Relaxed structures from a DFT study of an ordered monolayer of the thiol C12H26S (R-SH → RS* + ½ H2, R = dodecyl) on bare Ti(0001)

They can include metastable forms, forms that only their symmetry keeps from distorting, and reference structures, such as a clean host or a free molecule. Many lattices were held, and may come from another functional. Learned potentials proposed many of the starting structures, and made any amorphous part.

A slab (24 C, 50 H, 2 S and 20 Ti atoms), relaxed in rev-vdW-DF2 with the first 10 atoms held:
96
Lattice="-7.319 2.5354 0 0 -5.0707 0 0 0 42" pbc="T T F"
Ti -2.928 -3.38 1
Ti 0 -3.381 1
Ti -4.391 -0.845 1
Ti -1.464 -0.845 1
Ti -5.855 1.69 1
Ti -1.464 -4.226 3.313
Ti -5.855 -1.69 3.313
Ti -2.928 -1.69 3.313
Ti 0 -1.69 3.313
Ti -4.391 0.845 3.313
Ti -4.416 -0.971 5.558
Ti -1.353 -0.718 5.614
Ti -5.965 1.782 5.611
Ti -2.835 -3.367 5.673
Ti -7.228 -0.661 5.893
Ti -4.491 0.732 7.614
Ti -2.735 -1.401 7.71
Ti -5.586 -1.729 8.032
Ti -1.562 -3.966 8.074
Ti -7.279 1.047 8.108
S -3.567 -2.956 9.286
S -7.284 -2.041 9.742
C -3.703 -3.092 11.124
H -4.636 1.419 11.309
H -2.856 -3.724 11.437
H -4.524 -1.126 11.408
H -2.768 -1.201 11.518
C -0.033 -4.594 11.607
H -0.873 -2.613 11.806
C -3.692 -1.74 11.804
H -6.487 -2.65 11.95
H -6.432 -0.129 11.924
H -0.949 -0.077 11.871
C -0.033 -3.2 12.225
C -3.787 -1.871 13.322
H -4.708 -2.427 13.588
H -2.95 -2.491 13.695
H -4.617 0.095 13.671
C -0.136 -3.262 13.756
H -2.859 0.024 13.788
H -1.061 -3.804 14.035
C -3.784 -0.529 14.046
H -0.964 -1.282 14.074
H -6.624 -1.341 14.153
H -6.523 1.183 14.191
C -0.13 -1.901 14.456
C -3.886 -0.669 15.561
H -4.809 -1.227 15.816
H -3.051 -1.294 15.931
H -4.721 1.292 15.929
H -2.963 -3.844 16.037
C -0.233 -2.013 15.98
H -1.158 -2.564 16.242
H -1.066 -0.045 16.342
C -3.884 0.668 16.295
H -6.721 -0.101 16.36
H -6.626 -2.647 16.451
C -0.229 -0.668 16.71
C -3.978 0.521 17.81
H -4.9 -0.037 18.068
H -4.808 -2.589 18.193
C -0.325 -0.805 18.232
H -3.142 -0.107 18.172
H -3.049 -2.659 18.289
H -1.249 -1.359 18.491
H -1.152 -3.912 18.623
C -3.97 -3.216 18.551
H -6.811 1.1 18.597
H -6.711 -1.448 18.721
C -0.314 -4.542 18.979
C -4.054 -3.371 20.067
H -4.974 1.14 20.327
H -3.215 1.069 20.418
C -0.401 -4.698 20.498
H -4.878 -1.411 20.466
H -3.118 -1.484 20.552
C -4.039 -2.042 20.816
H -1.324 -0.183 20.755
H -6.886 2.272 20.849
H -1.221 -2.737 20.915
H -6.781 -0.278 21.004
C -0.384 -3.373 21.26
C -4.117 -2.202 22.333
H -5.035 -2.762 22.59
H -3.277 -2.832 22.676
C -0.465 -3.546 22.777
H -4.947 -0.233 22.765
H -3.179 -0.306 22.853
H -1.387 -4.101 23.029
H -6.951 -1.651 23.117
C -4.102 -0.867 23.074
H -1.282 -1.577 23.244
H -6.832 0.871 23.338
C -0.442 -2.223 23.54
H -4.16 -1.001 24.165
H -0.505 -2.381 24.628

A slab (24 C, 50 H, 2 S and 20 Ti atoms), relaxed in rev-vdW-DF2 with the first 10 atoms held:
96
Lattice="-7.319 2.5354 0 0 -5.0707 0 0 0 42" pbc="T T F"
Ti -2.928 -3.38 1
Ti 0 -3.381 1
Ti -4.391 -0.845 1
Ti -1.464 -0.845 1
Ti -5.855 1.69 1
Ti -1.464 -4.226 3.313
Ti -5.855 -1.69 3.313
Ti -2.928 -1.69 3.313
Ti 0 -1.69 3.313
Ti -4.391 0.845 3.313
Ti -2.999 -3.222 5.571
Ti -7.202 -0.835 5.578
Ti -5.846 1.625 5.578
Ti -1.333 -0.973 5.777
Ti -4.235 -0.764 5.864
Ti -1.521 -4.049 7.622
Ti -5.933 -2.031 7.912
Ti -4.18 1.068 7.881
Ti -6.994 0.493 7.984
Ti -2.79 -1.506 8.178
S -0.75 -0.413 9.352
S -4.821 -0.631 9.5
H -1.939 -3.347 11.181
C -0.831 -0.131 11.179
H -0.193 -3.135 11.276
C -4.732 -0.842 11.366
H -3.802 -1.412 11.534
H -1.664 -0.764 11.524
C -1.023 -3.768 11.641
H -5.576 -1.496 11.636
H -7.22 1.981 11.591
H -5.637 1.044 11.846
H -3.878 1.074 11.866
C -4.751 0.459 12.148
C -1.097 -3.759 13.171
H -1.954 -4.381 13.493
H -2.11 -1.868 13.492
H -0.347 -1.759 13.525
H -0.2 -4.274 13.57
C -4.78 0.239 13.666
C -1.197 -2.392 13.838
H -5.644 -0.401 13.93
H -3.882 -0.33 13.978
H -5.762 -2.966 14.15
H -4 -2.879 14.182
C -4.856 1.546 14.458
C -1.213 -2.503 15.361
H -2.066 -3.133 15.677
H -0.305 -3.047 15.69
H -2.192 -0.616 15.765
H -0.43 -0.527 15.763
C -4.878 1.355 15.977
C -1.28 -1.16 16.081
H -5.735 0.715 16.258
H -3.974 0.796 16.29
H -5.86 -1.845 16.448
H -4.099 -1.753 16.451
C -4.948 -2.397 16.75
C -1.27 -1.304 17.601
H -2.12 -1.94 17.916
H -0.358 -1.854 17.908
H -0.484 -4.404 18.025
H -2.245 0.575 18.04
C -4.943 -2.569 18.27
C -1.331 0.028 18.342
H -4.032 -3.122 18.572
H -5.792 1.861 18.574
H -5.918 -0.693 18.739
H -4.156 -0.604 18.723
C -5.003 -1.245 19.033
C -1.311 -0.131 19.861
H -2.158 -0.77 20.175
H -0.397 -0.682 20.157
H -2.285 -3.326 20.32
H -0.524 -3.233 20.296
C -1.368 -3.875 20.614
C -4.982 -1.416 20.553
H -4.068 -1.969 20.844
H -5.828 -2.058 20.863
H -5.955 0.457 21.04
H -4.194 0.549 21.008
C -5.037 -0.096 21.323
C -1.339 -4.038 22.133
H -0.423 -4.588 22.42
H -2.183 0.393 22.448
H -2.318 -2.155 22.629
H -0.548 -2.059 22.593
C -5.002 -0.275 22.842
C -1.394 -2.705 22.875
H -4.085 -0.825 23.122
H -5.843 -0.919 23.154
H -4.206 -3.376 23.338
H -5.979 1.603 23.376
C -5.055 1.046 23.606
H -1.366 -2.841 23.968
H -5.026 0.886 24.695

A slab (24 C, 50 H, 2 S and 20 Ti atoms), relaxed in rev-vdW-DF2 with the first 10 atoms held:
96
Lattice="-7.319 2.5354 0 0 -5.0707 0 0 0 42" pbc="T T F"
Ti -2.928 -3.38 1
Ti 0 -3.381 1
Ti -4.391 -0.845 1
Ti -1.464 -0.845 1
Ti -5.855 1.69 1
Ti -1.464 -4.226 3.313
Ti -5.855 -1.69 3.313
Ti -2.928 -1.69 3.313
Ti 0 -1.69 3.313
Ti -4.391 0.845 3.313
Ti -1.456 -1 5.606
Ti -7.233 -0.768 5.646
Ti -3.096 -3.268 5.73
Ti -4.317 -0.697 5.651
Ti -5.954 1.742 5.732
Ti -1.462 -4.315 7.608
Ti -5.764 -1.571 7.887
Ti -2.982 -1.483 7.907
Ti -0.009 -1.681 8.042
Ti -4.52 0.929 7.991
S -1.652 -2.798 9.455
S -6.051 2.009 9.815
H -4.31 0.419 10.441
C -4.729 1.332 10.938
H -3.957 -2.957 10.953
H -0.357 -3.484 11.344
C -1.399 -3.132 11.257
H -2.068 -3.97 11.514
H -2.649 -1.457 11.8
H -0.915 -1.126 11.869
C -1.676 -1.895 12.097
H -6.056 0.317 12.329
C -5.19 1.003 12.353
H -4.369 0.437 12.838
H -6.433 -2.356 12.863
H -4.698 -2.077 13.034
C -5.493 -2.83 13.205
C -1.69 -2.212 13.592
H -2.461 -2.98 13.798
H -0.723 -2.67 13.883
H -2.913 -0.522 14.161
H -1.175 -0.221 14.268
C -1.952 -0.985 14.463
C -5.568 -3.135 14.703
H -6.369 1.197 14.897
H -4.624 1.444 15.013
H -6.748 -1.416 15.296
H -5.002 -1.151 15.358
C -5.79 -1.899 15.575
C -1.994 -1.304 15.956
H -2.783 -2.056 16.15
H -1.041 -1.784 16.254
H -3.197 0.395 16.55
H -1.456 -4.388 16.625
C -2.235 -0.076 16.833
C -5.798 -2.208 17.073
H -4.837 -2.688 17.349
H -6.581 2.111 17.291
H -6.978 -0.498 17.679
H -5.233 -0.225 17.733
C -6.016 -0.977 17.953
C -2.246 -0.396 18.326
H -3.026 -1.153 18.535
H -1.284 -0.872 18.602
H -3.441 -3.773 18.946
H -1.699 -3.482 18.997
C -2.474 0.827 19.212
C -6.016 -1.286 19.45
H -6.792 -2.044 19.67
H -5.051 -1.755 19.727
H -7.216 0.411 20.052
H -5.475 0.707 20.097
C -6.247 -0.053 20.325
C -2.464 0.497 20.704
H -3.232 -0.273 20.913
H -1.493 0.031 20.966
H -3.676 -2.902 21.347
H -1.938 -2.59 21.395
C -2.702 -3.363 21.605
C -6.237 -0.353 21.824
H -7.002 -1.119 22.053
H -5.265 -0.806 22.099
H -0.141 -1.211 22.422
H -5.726 1.653 22.442
C -6.48 0.883 22.69
C -2.686 -3.709 23.094
H -3.421 0.559 23.286
H -1.699 -4.136 23.356
H -3.99 -2.105 23.787
H -2.258 -1.699 23.832
C -2.986 -2.512 23.995
C -6.444 0.589 24.189
H -7.207 -0.158 24.466
H -5.463 0.188 24.492
H -6.632 1.496 24.785
H -2.951 -2.785 25.061

A slab (12 C, 25 H, 1 S and 12 Ti atoms), relaxed in rev-vdW-DF2 with the first 6 atoms held:
50
Lattice="4.3914 2.5354 0 -4.3914 2.5354 0 0 0 42" pbc="T T F"
Ti -2.928 1.69 1
Ti 0 1.69 1
Ti 2.928 1.69 1
Ti -1.464 0.845 3.313
Ti 1.464 0.845 3.313
Ti 0 3.381 3.313
Ti -0.122 1.799 5.672
Ti 3.047 1.789 5.669
Ti 1.453 4.095 5.659
Ti 1.453 0.866 7.668
Ti -1.438 0.968 7.959
Ti -0.062 3.506 7.987
S 1.468 2.418 9.517
H -3.822 2.626 11.068
C 1.714 1.9 11.283
H -1.675 3.977 11.289
C 0.663 0.927 11.79
H -0.327 1.423 11.821
H 1.743 2.828 11.879
H -2.357 2.432 13.103
H -0.13 3.647 13.07
C -3.345 2.928 13.174
C 0.04 4.483 13.775
H 1.19 1.239 13.874
H 3.449 2.448 13.892
H 1.471 3.418 14.997
H -0.699 2.119 15.05
C 0.493 3.925 15.124
H -3.71 2.226 15.824
C -0.499 2.95 15.755
H -1.472 3.459 15.903
H 0.957 1.87 16.936
H 3.181 3.11 17.035
C -0.015 2.38 17.088
C -0.999 1.407 17.734
H 0.191 3.212 17.788
H -1.97 1.918 17.893
H 0.467 0.328 18.902
H 2.697 1.572 19.045
C -0.5 0.843 19.064
C 2.911 2.415 19.73
H -0.281 1.679 19.755
H 1.941 2.928 19.883
H -0.016 3.887 20.911
H -2.195 2.59 21.082
C -0.982 4.404 21.068
H 3.627 2.714 21.747
C -1.974 3.452 21.733
H 1.461 1.425 21.94
H -1.588 3.063 22.688

A slab (12 C, 25 H, 1 S and 12 Ti atoms), relaxed in rev-vdW-DF2 with the first 6 atoms held:
50
Lattice="4.3914 2.5354 0 -4.3914 2.5354 0 0 0 42" pbc="T T F"
Ti -2.928 1.69 1
Ti 0 1.69 1
Ti 2.928 1.69 1
Ti -1.464 0.845 3.313
Ti 1.464 0.845 3.313
Ti 0 3.381 3.313
Ti 0.092 1.761 5.66
Ti -1.498 4.071 5.676
Ti 1.3 4.269 5.675
Ti 2.897 3.376 7.67
Ti -3.03 3.292 7.955
Ti -0.147 3.367 7.99
S 1.563 2.579 9.521
H -1.222 1.977 11.062
H 3.056 1.987 11.276
C 2.158 2.627 11.279
C -1.909 1.488 11.781
H -2.829 2.105 11.798
H 1.376 2.139 11.886
H -0.346 0.815 13.112
H -0.273 3.35 13.071
C -1.268 1.427 13.172
C -0.922 2.789 13.771
H -1.844 3.394 13.877
H 2.453 3.42 13.867
H 0.7 2.077 15.011
C -0.226 2.675 15.127
H 0.747 4.608 15.061
H -0.867 2.097 15.821
C 0.12 4.021 15.76
H 3.585 2.077 15.9
H 1.772 3.298 16.956
H -2.58 3.288 17.051
C 0.844 3.887 17.1
C -3.2 2.691 17.747
H 0.22 3.294 17.796
H 0.263 0.741 17.898
H -1.54 1.963 18.929
H 2.89 1.946 19.063
C -2.471 2.545 19.082
C 2.26 1.343 19.746
H -3.09 1.94 19.772
H 1.33 1.928 19.888
H -0.488 3.15 20.946
H -0.458 0.614 21.109
C -1.421 3.726 21.091
C 3.289 2.529 21.754
H -2.049 3.117 21.766
H 2.368 3.104 21.947
H 3.807 2.395 22.716

A slab (12 C, 25 H, 1 S and 12 Ti atoms), relaxed in rev-vdW-DF2 with the first 6 atoms held:
50
Lattice="4.3914 2.5354 0 -4.3914 2.5354 0 0 0 42" pbc="T T F"
Ti -2.928 1.69 1
Ti 0 1.69 1
Ti 2.928 1.69 1
Ti -1.464 0.845 3.313
Ti 1.464 0.845 3.313
Ti 0 3.381 3.313
Ti 0.034 1.526 5.668
Ti -2.774 1.751 5.669
Ti 2.804 1.753 5.663
Ti 0.023 3.363 7.651
Ti -1.344 0.825 7.967
Ti -2.858 3.277 7.993
S 1.367 2.613 9.521
H -2.442 2.423 11.097
H -0.173 3.56 11.095
C 0.833 3.129 11.23
C -2.587 1.597 11.823
H 0.751 2.207 11.831
H -1.593 1.123 11.947
H -4.046 2.669 13.009
H -1.869 3.963 13.069
C -3.071 2.164 13.159
C -2.08 3.145 13.785
H -1.11 2.633 13.945
H 1.124 3.874 13.87
H 0.853 1.708 14.945
H 3.022 2.999 15.03
C 1.824 1.199 15.107
C 2.809 2.178 15.741
H -2.779 2.913 15.819
H -0.612 4.203 15.907
H 1.343 3.273 16.895
H -0.884 2.032 17.007
C 2.312 2.762 17.062
C -1.097 1.202 17.708
H 2.096 1.938 17.769
H -0.128 0.691 17.871
H -2.566 2.285 18.871
C -1.599 1.769 19.035
H -0.405 3.576 19.015
C -0.618 2.732 19.701
H 2.571 3.47 19.728
H 0.352 2.219 19.852
H -2.081 3.794 20.884
C -1.115 3.277 21.04
H -4.29 2.554 21.054
H -1.332 2.431 21.718
C -0.123 4.228 21.705
H 0.832 3.719 21.917
H -0.511 4.62 22.659

A slab (24 C, 50 H, 2 S and 28 Ti atoms), relaxed in rev-vdW-DF2 with the first 14 atoms held:
104
Lattice="5.8552 5.0707 0 -7.319 2.5354 0 0 0 42" pbc="T T F"
Ti -2.928 1.69 1
Ti 0 1.69 1
Ti -4.391 4.226 1
Ti -1.464 4.226 1
Ti 1.464 4.226 1
Ti 4.391 4.226 1
Ti 0 6.761 1
Ti -1.464 0.845 3.313
Ti -5.855 3.381 3.313
Ti -2.928 3.381 3.313
Ti 0 3.381 3.313
Ti 2.928 3.381 3.313
Ti -1.464 5.916 3.313
Ti 1.464 5.916 3.313
Ti 0.002 1.576 5.641
Ti -2.994 1.698 5.579
Ti 1.657 4.309 5.638
Ti -1.375 4.126 5.696
Ti -4.592 4.329 5.668
Ti 0.034 6.707 5.696
Ti 4.5 4.05 5.807
Ti 0.362 3.261 7.749
Ti -3.167 3.473 7.683
Ti -1.605 1.117 7.84
Ti -6.042 3.229 7.943
Ti 1.507 5.902 7.861
Ti -1.29 5.534 8.017
Ti 3.124 3.424 8.063
S -1.448 3.321 9.311
S 5.088 4.622 9.451
H -3.035 1.478 10.874
H -3.816 3.036 11.049
H -3.761 5.335 10.958
C -1.668 3.11 11.162
H 2.739 4.346 11.169
C 4.887 4.456 11.301
C -2.99 2.42 11.456
H -0.79 2.536 11.502
C 3.575 3.733 11.559
H -1.612 4.124 11.591
H -0.939 0.392 11.747
H -1.556 6.422 11.653
H 1.883 1.842 12.533
H 1.157 5.65 12.475
H -5.402 2.161 12.817
C -3.243 2.115 12.934
H 1.163 3.414 12.881
C 3.319 3.383 13.024
C 1.244 6.528 13.145
C 1.956 2.715 13.211
H -2.448 1.451 13.324
H -3.201 5.247 13.392
H -3.182 3.043 13.534
H 3.374 4.295 13.648
H 0.179 0.805 14.144
H -0.535 4.624 14.093
H -1.185 6.215 14.503
C 1.685 2.275 14.647
H -0.473 2.395 14.552
C 0.975 6.097 14.587
C 0.301 1.658 14.841
C -0.41 5.478 14.789
H 1.749 5.373 14.906
H -4.86 4.086 14.963
H -4.771 1.898 15.261
H 1.794 3.145 15.324
H -2.199 3.557 15.743
H 4.37 4.81 15.792
H -2.111 1.337 16.208
C -0.664 5.007 16.222
H -2.824 5.154 16.163
C 0.047 1.188 16.272
C -2.054 4.408 16.438
C -1.342 0.591 16.486
H 0.105 4.263 16.504
H -6.503 2.98 16.555
H -0.525 5.859 16.914
H 0.187 2.041 16.964
H -3.82 2.474 17.407
H 2.751 3.726 17.455
H -4.457 4.068 17.815
H 2.111 5.322 17.85
C -2.295 3.935 17.873
C 4.271 5.191 17.92
H -1.523 3.191 18.146
C -3.681 3.33 18.096
C 2.885 4.587 18.139
H 5.043 4.448 18.196
H -1.441 0.971 18.614
H -2.15 4.785 18.567
H 1.134 2.626 19.104
H 0.43 6.43 19.054
H -6.104 2.93 19.529
C -3.92 2.863 19.533
C 2.641 4.128 19.578
H 0.459 4.205 19.557
C -5.29 2.216 19.734
H -3.126 2.148 19.815
C 1.267 3.489 19.776
H 3.432 3.413 19.866
H -3.809 3.721 20.22
H 2.751 4.991 20.26
H 1.127 3.132 20.809
H 0.435 6.919 20.764

A slab (24 C, 50 H, 2 S and 28 Ti atoms), relaxed in rev-vdW-DF2 with the first 14 atoms held:
104
Lattice="-10.2465 2.5354 0 0 -5.0707 0 0 0 42" pbc="T T F"
Ti -5.855 -3.381 1
Ti -2.928 -3.381 1
Ti 0 -3.381 1
Ti -7.319 -0.845 1
Ti -4.391 -0.845 1
Ti -1.464 -0.845 1
Ti -8.783 1.69 1
Ti -1.464 -4.226 3.313
Ti -8.783 -1.69 3.313
Ti -5.855 -1.69 3.313
Ti -2.928 -1.69 3.313
Ti 0 -1.69 3.313
Ti -7.319 0.845 3.313
Ti -4.391 0.845 3.313
Ti -4.436 -0.954 5.599
Ti -1.417 -0.659 5.596
Ti -8.759 1.546 5.612
Ti -5.988 -3.357 5.699
Ti -7.208 -0.812 5.689
Ti -2.918 -3.382 5.788
Ti -0.106 -3.289 5.792
Ti -8.721 -1.836 7.715
Ti -2.814 -1.364 7.752
Ti -0.139 -1.318 7.849
Ti -4.529 0.675 7.757
Ti -5.788 -1.811 7.917
Ti -7.427 0.721 7.962
Ti -1.479 -3.87 8.264
S -3.659 -2.898 9.382
S -9.536 -0.39 9.407
H -5.359 0.52 10.903
H -0.446 -4.885 10.989
H -5.111 -1.99 11.046
C -4.279 -2.712 11.13
C -9.438 -0.627 11.256
H -8.462 -1.11 11.43
H -1.297 -3.468 11.627
C -0.352 -4.039 11.705
H -3.474 -2.249 11.726
H -9.441 0.374 11.721
C -4.754 1.026 11.684
H -3.884 0.368 11.869
H -6.497 -3.294 12.707
H -1.433 -1.259 12.667
H -6.518 -0.77 12.739
C -5.598 1.176 12.951
C -0.204 -4.616 13.115
H -9.496 -2.642 13.182
H -2.317 0.091 13.386
C -1.368 -0.477 13.451
C -6.03 -0.17 13.532
H -5.047 -3.321 13.72
H -5.13 -0.744 13.829
H -0.137 -3.805 13.865
H -2.484 -2.863 14.286
H -7.909 0.449 14.406
H -7.733 -2.074 14.609
C -6.973 -0.05 14.729
C -1.284 -1.146 14.821
H -0.334 -1.711 14.901
H -3.407 -1.519 14.964
C -2.462 -2.086 15.075
C -7.308 -1.395 15.372
H -6.522 0.616 15.489
H -1.245 -0.373 15.614
H -6.37 -1.876 15.713
H -3.633 0.591 15.891
H -9.22 -0.821 16.206
C -2.443 -2.757 16.446
H -4.572 -3.132 16.541
H -9.018 1.753 16.471
H -1.497 -3.321 16.566
C -8.274 -1.286 16.551
C -3.627 -3.696 16.674
C -8.585 -2.625 17.217
H -2.433 -1.98 17.236
H -7.856 -0.591 17.303
H -7.638 -3.095 17.549
H -4.81 -1.015 17.547
H -0.225 -4.552 18.078
C -3.617 0.722 18.054
H -2.674 0.156 18.181
H -5.747 0.349 18.166
H -0.09 -1.972 18.34
C -4.801 -0.21 18.309
C -9.531 -2.5 18.41
H -3.602 -3.559 18.83
C -9.864 1.239 19.08
H -6.008 -2.577 19.237
H -9.091 -1.814 19.156
H -8.926 0.738 19.39
C -4.787 -0.83 19.707
H -3.843 -1.391 19.845
H -6.929 -1.198 19.879
C -5.978 -1.75 19.967
H -1.445 -0.592 19.994
H -1.464 -3.12 20.173
C -0.538 -1.149 20.293
H -4.77 -0.02 20.46
C -0.941 -2.487 20.909
H -5.94 -2.193 20.975
H -0.038 -0.523 21.054
H -0.057 -3.048 21.254
H -1.609 -2.353 21.773

A slab (24 C, 50 H, 2 S and 28 Ti atoms), relaxed in rev-vdW-DF2 with the first 14 atoms held:
104
Lattice="5.8552 5.0707 0 -7.319 2.5354 0 0 0 42" pbc="T T F"
Ti -2.928 1.69 1
Ti 0 1.69 1
Ti -4.391 4.226 1
Ti -1.464 4.226 1
Ti 1.464 4.226 1
Ti 4.391 4.226 1
Ti 0 6.761 1
Ti -1.464 0.845 3.313
Ti -5.855 3.381 3.313
Ti -2.928 3.381 3.313
Ti 0 3.381 3.313
Ti 2.928 3.381 3.313
Ti -1.464 5.916 3.313
Ti 1.464 5.916 3.313
Ti -0.057 1.674 5.578
Ti -4.39 4.11 5.645
Ti 4.571 4.299 5.648
Ti -2.888 1.65 5.694
Ti 1.572 4.121 5.696
Ti -1.668 4.32 5.664
Ti 0.111 6.567 5.812
Ti -0.23 3.46 7.664
Ti 3.288 3.253 7.778
Ti -5.994 3.653 7.842
Ti -1.434 0.844 7.866
Ti -3.119 3.219 7.952
Ti 1.645 5.526 8.018
Ti -1.283 5.944 8.039
S 1.464 3.341 9.326
S -5.203 2.072 9.446
H -0.701 4.438 10.87
H 0.017 0.66 10.994
H -0.864 2.708 11.08
C 1.166 3.42 11.179
H -1.582 6.53 11.198
C -5.42 2.207 11.295
C -0.315 3.588 11.468
H 1.773 4.276 11.523
H 1.587 2.498 11.612
H -4.829 3.079 11.621
C -1.048 7.42 11.588
H 0.875 6.369 11.739
H -2.575 4.709 12.492
H -1.849 0.908 12.586
H -2.652 2.978 12.823
C -0.659 3.808 12.943
H 3.932 4.248 12.915
C -7.256 2.553 13.059
C -2.172 3.919 13.157
H -0.162 4.726 13.312
C 4.405 5.19 13.254
H 0.551 0.936 13.437
H -0.26 2.979 13.558
H -1.001 6.792 13.669
H 2.794 2.496 14.123
H 2.05 6.302 14.196
H -4.543 3.307 14.506
C -2.578 4.211 14.602
H 2.026 4.577 14.577
C 3.989 5.481 14.693
C -4.093 4.273 14.807
H -2.124 5.166 14.927
C 2.474 5.542 14.882
H -1.415 1.366 15.021
H -2.154 3.435 15.268
H 4.409 4.705 15.363
H 0.86 2.856 15.78
H 0.109 6.665 15.844
H 0.861 1.135 16.177
C -4.501 4.594 16.246
H 0.105 4.942 16.234
C 2.062 5.864 16.317
C 1.305 2.107 16.464
H 3.263 3.027 16.545
C 0.55 5.913 16.528
H -3.348 1.762 16.616
H -4.059 3.84 16.926
H 2.501 5.11 16.999
H -1.043 3.248 17.451
H -1.796 7.055 17.505
H -1.054 1.527 17.838
C 0.911 2.438 17.905
H -1.811 5.331 17.883
C 0.152 6.241 17.967
C -0.6 2.493 18.13
H 1.359 3.408 18.192
C -1.36 6.296 18.183
H -5.256 2.139 18.257
H 1.355 1.689 18.588
H 0.594 5.491 18.65
H -2.945 3.672 19.105
H 3.612 4.935 19.146
H -2.995 1.957 19.564
C -0.99 2.824 19.571
H 3.557 3.218 19.597
C -1.757 6.619 19.624
C -2.502 2.918 19.777
C 4.049 4.178 19.819
H -7.136 2.5 19.923
H -0.514 3.778 19.863
H -0.57 2.059 20.249
H -1.343 5.85 20.3
H -2.756 3.202 20.811
H 3.786 4.458 20.851

A slab (24 C, 50 H, 2 S and 28 Ti atoms), relaxed in rev-vdW-DF2 with the first 14 atoms held:
104
Lattice="-10.2465 2.5354 0 0 -5.0707 0 0 0 42" pbc="T T F"
Ti -5.855 -3.381 1
Ti -2.928 -3.381 1
Ti 0 -3.381 1
Ti -7.319 -0.845 1
Ti -4.391 -0.845 1
Ti -1.464 -0.845 1
Ti -8.783 1.69 1
Ti -1.464 -4.226 3.313
Ti -8.783 -1.69 3.313
Ti -5.855 -1.69 3.313
Ti -2.928 -1.69 3.313
Ti 0 -1.69 3.313
Ti -7.319 0.845 3.313
Ti -4.391 0.845 3.313
Ti -0.036 -3.476 5.602
Ti -4.368 -1.016 5.599
Ti -7.238 -0.643 5.605
Ti -2.793 -3.348 5.679
Ti -1.595 -0.817 5.71
Ti -5.991 -3.254 5.778
Ti -8.803 1.674 5.78
Ti -4.335 0.703 7.649
Ti -8.648 -1.382 7.739
Ti -0.142 -1.866 7.782
Ti -1.38 -4.344 7.927
Ti -5.982 -1.3 7.883
Ti -3.042 -1.813 7.963
Ti -7.343 1.215 8.242
S -5.103 -2.961 9.381
S -9.524 2.19 9.397
H -5.974 -0.116 10.861
H -0.731 -2.064 11.074
C -4.936 -3.337 11.196
C -9.851 2.295 11.236
H -3.92 -3.746 11.319
H -1.731 -0.635 11.313
H -7.006 1.198 11.437
H -9.995 -1.706 11.466
C -0.786 -1.112 11.639
C -6.011 0.731 11.577
H -5.018 -2.387 11.749
H -8.919 1.957 11.72
H -7.04 -1.597 12.57
H -1.945 -3.245 12.832
C -5.897 0.19 13.001
C -0.823 -1.423 13.139
H -4.919 -0.317 13.124
H -8.001 -0.269 13.219
H -2.939 -1.87 13.333
C -7.026 -0.787 13.326
H -10.108 0.646 13.431
C -1.966 -2.37 13.514
H -0.898 -0.489 13.729
H -5.901 1.021 13.731
H -8.067 1.894 14.301
H -3.043 0.406 14.595
C -6.922 -1.389 14.723
H -5.949 -1.91 14.826
H -9.027 -1.843 14.947
C -1.9 -2.865 14.959
H -0.927 -3.369 15.124
C -8.052 -2.361 15.051
H -4.004 -3.314 15.205
C -3.03 -3.828 15.322
H -6.905 -0.577 15.476
H -1.911 -2.001 15.652
H -9.093 0.322 16.057
H -4.079 -1.112 16.359
C -7.94 -2.958 16.451
H -6.966 1.592 16.548
C -2.92 0.677 16.737
H -10.041 1.664 16.706
H -1.948 0.158 16.848
C -9.067 1.143 16.8
H -5.023 0.235 17
C -4.05 -0.287 17.097
H -7.915 -2.141 17.197
H -2.899 -3.561 17.467
H -10.097 -1.235 17.86
H -5.083 -2.663 18.147
C -8.935 0.56 18.205
H -7.962 0.035 18.29
H -0.788 -2.415 18.492
C -3.926 -0.868 18.504
H -2.955 -1.393 18.598
C -10.06 -0.399 18.586
H -6.028 -1.308 18.771
C -5.055 -1.828 18.874
H -8.893 1.386 18.94
H -3.891 -0.041 19.24
H -0.845 -0.238 19.675
C -9.92 -0.961 20.001
H -6.101 0.869 19.952
H -8.942 -1.473 20.089
H -1.777 -3.954 20.344
C -4.932 -2.39 20.29
C -0.798 -4.46 20.377
H -3.956 -2.903 20.392
H -7.04 -2.845 20.61
C -6.062 -3.352 20.653
H -9.888 -0.123 20.722
H -4.909 -1.552 21.012
H -0.665 -4.868 21.391
H -5.942 1.312 21.67

A slab (28 Ti atoms), relaxed in rev-vdW-DF2 with the first 14 atoms held:
28
Lattice="5.8552 5.0707 0 -7.319 2.5354 0 0 0 42" pbc="T T F"
Ti -2.928 1.69 1
Ti 0 1.69 1
Ti -4.391 4.226 1
Ti -1.464 4.226 1
Ti 1.464 4.226 1
Ti 4.391 4.226 1
Ti 0 6.761 1
Ti -1.464 0.845 3.313
Ti -5.855 3.381 3.313
Ti -2.928 3.381 3.313
Ti 0 3.381 3.313
Ti 2.928 3.381 3.313
Ti -1.464 5.916 3.313
Ti 1.464 5.916 3.313
Ti -2.932 1.693 5.694
Ti 0.006 1.681 5.696
Ti -4.405 4.24 5.694
Ti -1.446 4.226 5.694
Ti 1.493 4.235 5.692
Ti 4.397 4.197 5.696
Ti 0.006 6.759 5.697
Ti -1.466 0.834 7.824
Ti -5.849 3.373 7.849
Ti -2.926 3.391 7.823
Ti 0.022 3.379 7.828
Ti -1.452 5.914 7.85
Ti 2.933 3.382 7.86
Ti 1.467 5.915 7.85
